trimethylsilylated α-cristobalite SiO₂(101), with 2.4 OSiMe3 and 2.4 OH per nm², reaction O-H* + AlMe3 → O-AlMe2* + CH4 (first ligand exchange), calculated in a cell of 1.63 square nanometers; HSE06-D3(BJ)//r2SCAN+rVV10 with a ωB97M-V cluster correction (remark: r2SCAN+rVV10 missed its lab check on barriers; includes a rearrangement after desorption); overall energy barrier including desorption (largest rise from any state to a subsequent one): 0.64 eV
GaF₃(011̄2) surface at a six-coordinate site, ligand transfer F* + TiCl4 → Cl* + TiFCl3, which hands Cl to a top Ga atom (originally bonded to 6 F), simulation cell with a 2.01 nm² cross-section parallel to the surface; HSE06-D3(BJ)//r2SCAN+rVV10 (remark: r2SCAN+rVV10 missed its lab check on barriers; a higher saddle may lie on the way; a more strongly bound state lies off this path; the saddle covers only part of the step; the saddle may be that of another motion); overall barrier including desorption (largest rise from any state to a later one): 1.20 eV
slab of Si(110) whose top-layer atoms are each capped with one H, etch step (*Si)(*SiH)2Si• + Br2(g) → (*Si)(*SiH)2SiBr + Br(g) (the dangling bond taking Br from Br2), computational cell spanning 1.25 nm² in the surface plane; HSE06-D3(BJ)//r2SCAN+rVV10 with a CCSD(T) cluster correction (remark: this method missed its lab check on barriers; no saddle was found; semilocal DFT tends to lower or remove radicals' barriers); overall energy barrier (largest increase from any state to a subsequent one, including desorption): 0.27 eV
outdiffusion of nitrogen at the ScSi(010) surface with Sc termination, axes c < a < b, weakest-bound atom of a 5.2 N atoms/nm² adlayer (3 per cell), others kept on the surface, from its most stable site 2.15–4.3 Å deep to its most stable site within 2.15 Å below the surface; BEEF-vdW on rescaled rev-vdW-DF2 geometries (remark: not checked against measurements); effective barrier for the overall process, ZPE not included: 1.20 eV
fluorinated (1̄11)-oriented slab of monoclinic ZrO₂ with 18.0 × 10¹⁴ fluorine atoms per cm², ligand transfer F* + CCl4 → Cl* + CFCl3, which hands Cl to a top Zr atom (originally bonded to 5 F and 3 O), simulation cell with a 1.33 nm² cross-section parallel to the surface; HSE06-D3(BJ)//r2SCAN+rVV10 (remark: r2SCAN+rVV10 missed its lab check on barriers; other bonds change too; the product has a lower form; the saddle may be that of another motion; the starting site has a lower form; the surface is metastable, as it has a lower form); overall barrier including desorption (largest rise from any state to a later one): 1.38 eV
fluorinated α-Al₂O₃(0001), θ(F) = 10.2 nm⁻², ligand transfer F* + HI → I* + HF, which hands I to a top Al atom (originally bonded to 2 O and 2 F), simulation cell with a 1.37 nm² cross-section parallel to the surface; r2SCAN+rVV10 (remark: this method missed its lab check on barriers; a lower path may exist; a more strongly bound state lies off this path; the starting site has a lower form); overall barrier including desorption (largest rise from any state to a later one): 0.62 eV
migration of the N atom deeper into Cu at its (110) surface, N coverage 1.8 × 10¹⁴ cm⁻², on-surface → subsurface (to 2.15 Å depth), lowest-energy site for each; rev-vdW-DF2 (remark: this method missed its lab check); effective barrier for the overall process, ZPE not included: 0.64 eV; barrier zero-point correction ΔZPE: -0.01 eV; attempt frequency at 300 °C: 6.5e+12 s⁻¹
outward diffusion of H at the Mo(111) surface, 1.9 H atoms/nm², from its most stable site 2.15 to 4.3 Å deep to that up to 2.15 Å deep; BEEF-vdW on rescaled rev-vdW-DF2 geometries (remark: the same calculation in rev-vdW-DF2 missed its lab check); effective barrier for the overall process, ZPE not included: 0.25 eV
bare (110) surface of GaP, etch step *PH2 + *PH → *P + PH3(g) (PH3 forming from PH2 and a neighbouring PH; once the site has reacted with 3 HF), computational cell spanning 1.25 nm² in the surface plane; HSE06-D3(BJ)//r2SCAN+rVV10 (remark: not checked against measurements; a better way to the gas may need less; the initial surface may have a lower form); overall energy barrier (largest increase from any state to a subsequent one, including desorption): 1.99 eV
outward S diffusion at Ti(0001), from the preferred subsurface site in the top 2.15 Å to the preferred adsorption site, at 1.9 S atoms per nm²; rev-vdW-DF2 (remark: not checked against measurements; magnetic, but relaxed without spin; a whole plane shifted sideways, so it may depend on the slab's size); effective barrier for the overall process, ZPE not included: 0.25 eV
migration of the N atom deeper into W at its (100) surface, N coverage 1.2 × 10¹⁴ cm⁻², on-surface → subsurface (to 2.15 Å depth), lowest-energy site for each; RPBE on rescaled rev-vdW-DF2 geometries (remark: the same calculation in rev-vdW-DF2 missed its lab check); effective barrier for the overall process, ZPE not included: 4.50 eV
inward hopping of F atoms at the IrAl(110) surface with Al/Ir termination, most weakly bound F adatom at a coverage of 5.9 atoms/nm² (3 per cell), the rest remaining adsorbed, from its most stable surface site to its most stable subsurface site within 2.15 Å of the surface; r2SCAN+rVV10 on rescaled rev-vdW-DF2 geometries (remark: not checked against measurements; a whole plane shifted sideways, so it may depend on the slab's size; the saddle leads to a state with another adatom moved); effective barrier for the overall process, ZPE not included: 5.28 eV
fluorinated (1̄11)-oriented slab of monoclinic HfO₂ with 18.3 × 10¹⁴ fluorine atoms per cm², ligand transfer F* + CCl4 → Cl* + CFCl3, which hands Cl to a top Hf atom (originally bonded to 5 F and 3 O), simulation cell with a 1.31 nm² cross-section parallel to the surface; r2SCAN+rVV10 (remark: this method missed its lab check on barriers; a lower path may exist; other bonds change too; the product has a lower form; the starting site has a lower form; the surface is metastable, as it has a lower form); overall barrier including desorption (largest rise from any state to a later one): 1.50 eV